DFT results

Within vdW-DF-cx, the (010) surface of monoclinic Ti5TaN6 [C2/m, #12] (slab thickness = 4.5 Å) is found to have a WF of 3.01 eV.